DFT results

| formula | space group | functional | remark | mixing energy relative to TiNbSe₄ and TiTaSe₄ in the C2/m structure [meV atom⁻¹] |
|---|---|---|---|---|
| Ti₂TaNbSe₈ | Cm | r2SCAN | doubtful: it includes the strain energy of another functional's geometry | -1.044 |